* Ga<sub>3</sub>NPSb [Imm2], (100) face, film thickness 3.7 Å: PET-MAD-S 1.6 (machine-learned potential) surface energy 0.41 J/m²
* cubic UNi<sub>2</sub>Sn, neutral Sn vacancy, cell size N<sub>atoms</sub> = 32: HSE density of states within about 0.4 eV of the Fermi level 0.532 states/eV per atom, spin polarisation near the Fermi level 33.63 %, net spin moment of the cell 15.23 μB, largest spin moment on one atom 1.876 μB
* MgLa<sub>2</sub>VO<sub>6</sub> [R-3], (11-20) face, film thickness 11.1 Å: HSE ionization potential 5.48 eV
* MnNiCu<sub>2</sub> [I-4m2], (100) face, film thickness 7.2 Å: r²SCAN density of states within about 0.2 eV of the Fermi level 0.386 states/eV per atom, spin polarisation near the Fermi level -17.26 %, largest spin moment on one atom 4.197 μB
* Y<sub>6</sub>PAs<sub>5</sub> [C2/m], substitutional Sr impurity at the Y site (site 1 of 2), on 1 of 18 sublattice sites: r²SCAN+SOC density of states within about 0.4 eV of the Fermi level 0.137 states/eV per atom
* Sc<sub>2</sub>Ag<sub>2</sub>Cr<sub>3</sub>WO<sub>16</sub> [P-4m2]: r²SCAN+rVV10 (remark: doubtful: it includes the strain energy of another functional's geometry) energy of mixing from ScAgCr2O8 and ScAgW2O8 in the I-4m2 structure -18.35 meV/atom
* gadolinium scandate [Pnma]: SevenNet-l3i5+D3(BJ) (machine-learned potential) formation energy -3.62 eV per atom
* inverse Heusler Mn<sub>2</sub>CoGa, substitutional Re impurity at the Mn site (next to 4 Co and 4 Mn), on 1 of 16 sublattice sites: r²SCAN density of states within about 0.4 eV of the Fermi level 0.399 states/eV per atom, spin polarisation near the Fermi level 23.15 %, net spin moment of the cell 64 μB, largest spin moment on one atom 3.777 μB